[r2SCAN] intermetallic Nb3Fe8Cu (R3m): site moments (Cu) = -0.03 μB
[r2SCAN+rVV10] Ti2Te3 (titanium telluride) (R-3c): site moments (Ti) = 0.95 μB, site moments (Te) = -0.10 μB
[r2SCAN] NaAgUS3 (sodium silver uranium sulfide) (P21/m): site moments (U) = 1.90 μB
[r2SCAN+U] Ba7CuFe6F34 (barium copper iron fluoride) (C2/m): site moments (Cu) = -0.79 μB
[r2SCAN] intermetallic VCoPdPt (I-4m2): site moments (V) = -1.50 μB, site moments (Co) = 1.89 μB, site moments (Pd) = 0.11 μB, site moments (Pt) = 0.08 μB
[r2SCAN+U] elpasolite CeCs2F6K: site moments (Ce) = 0.93 μB
[r2SCAN] intermetallic CaLa (P-3m1): site moments (Ca) = -0.10 μB, site moments (La) = 0.21 μB
[r2SCAN] AuHfF6 (gold hafnium fluoride) (I4/mmm): site moments (Au) = 0.61 μB